DFT results

| formula | symmetry | case | functional | remark | result |
|---|---|---|---|---|---|
| triclinic ordered Sr2AsCl0.5Br0.5 | P-1, No. 2 | - | HSE06 | - | calculated minimum direct energy gap 1.288 eV; harmonic average of the effective mass of holes over crystal directions 0.369 m_e |
| YGaI2Cl2 | P-1 | +1% biaxial strain in the (001) plane | HSE06 | - | calculated minimum direct energy gap 2.564 eV |
| HfGeO4 | Cmmm | -1.2% biaxial strain in the (100) plane | r²SCANh | - | calculated minimum direct energy gap 3.255 eV; median energy of optical transitions 11.53 eV |
| KSbF6 | R-3 | - | r2SCAN | - | calculated minimum direct energy gap 6.028 eV |
| triclinic C9H5N | P-1, No. 2 | at 1 GPa | DSH | doubtful: the k-mesh, or the interpolation on it, may be too coarse | calculated minimum direct energy gap 4.788 eV |
| monoclinic C3H2F6O4S2 | P2_1, No. 4 | at 4 GPa | sX-LDA | - | calculated minimum direct energy gap 6.973 eV |
| cubic CrAl | Fd-3m, No. 227 | +1.5% biaxial strain in the (110) plane | HSE06 | - | calculated minimum direct energy gap 1.732 eV; max. atomic spin moment ms 3.109 Bohr magnetons |
| tetragonal CO2 | P4_2/mnm, No. 136 | - | HSE06 | - | calculated minimum direct energy gap 2.473 eV |
| orthorhombic SrZrO3 | Cmcm, No. 63 | at 5 GPa | revM11 | - | calculated minimum direct energy gap 10.96 eV |
| AsS | C2/c | at 3 GPa | LDA | - | calculated minimum direct energy gap 1.393 eV |
| hexagonal LaHI2 | P6_3/mmc, No. 194 | - | HSE06+D3(BJ) | - | calculated minimum direct energy gap 4.024 eV |
| tetragonal PbCd4Se2Te3 | I-4m2, No. 119 | - | MS0 | - | calculated minimum direct energy gap 1.086 eV |